* GaAl₄N₅ (No. 12), (100) slab, 16.8 Å thick layer: PBE average nearest-neighbor distance 1.966 Å, film thickness (nucleus to nucleus) 15.87 Å, minimum atomic pair distance r_min 1.823 Å
* AlScGaN₃ (No. 107), (110) slab, 4.3 Å thick layer: PBEsol average nearest-neighbor distance 2.031 Å, film thickness (nucleus to nucleus) 2.261 Å, minimum atomic pair distance r_min 1.986 Å
* SiO2, (0001) film, about 9 Å thick, with S for the outermost O: PBE average nearest-neighbor distance 1.667 Å, thickness d from the bottommost to the topmost atom 10.01 Å, distance from a substituent to the closest unsubstituted atom of the slab 1.938 Å
* In₂GaAsSb₂ (No. 44), (100) slab, 8.9 Å thick layer: PBE average nearest-neighbor distance 2.625 Å, film thickness (nucleus to nucleus) 7.480 Å, minimum atomic pair distance r_min 2.488 Å